Calculated properties

r2SCAN meta-GGA gives Ga3O3N (space group R-3m) a net magnetic moment of 0.00 μB/atom.
r2SCAN+U+rVV10 predicts that Na3NbO4 (space group Pmn21) has a net magnetic moment of 0.00 μB/atom.
r2SCAN meta-GGA predicts that LaCu3Ru4O12 (space group No. 204) has a net magnetic moment of 0.20 μB/atom.
r2SCANh gives Ti2SnO6 (space group No. 58) a net magnetic moment of 0.00 μB/atom.
r2SCAN meta-GGA gives Cu3Ir4O12 (space group No. 204) (remark: the magnetic order is undecided) a net magnetic moment of 0.27 μB/atom.
r2SCAN meta-GGA predicts that Rh2Ge (space group No. 62) has a net magnetic moment of 0.00 μB/atom.
r2SCAN meta-GGA gives CdRuO4 (space group P-1) a net magnetic moment of 0.00 μB/atom.
r2SCAN meta-GGA predicts that ThCr2Si2-type BaCo2As2 has a net magnetic moment of 0.00 μB/atom.
r2SCAN+rVV10 gives Si4Se3S (space group Pmn21) a net magnetic moment of 0.00 μB/atom.
r2SCAN meta-GGA predicts that ScHfTi6N8 (space group No. 225) has a net magnetic moment of 0.00 μB/atom.
r2SCAN meta-GGA gives Mg3MoO6 (space group No. 146) a net magnetic moment of 0.00 μB/atom.
r2SCAN meta-GGA predicts that CuZnGa4 (space group P4/mmm) has a net magnetic moment of 0.00 μB/atom.
HSE06+D3 gives SnClF (space group No. 62) a net magnetic moment of 0.00 μB/atom.
r2SCAN+rVV10 predicts that CuInSiSe4 (space group I-4) has a net magnetic moment of 0.00 μB/atom.
r2SCAN+rVV10 predicts that RbGeIO6 (space group No. 149) has a net magnetic moment of 0.00 μB/atom.
r2SCAN meta-GGA predicts that CaMg2Bi2 (space group No. 164) has a net magnetic moment of 0.00 μB/atom.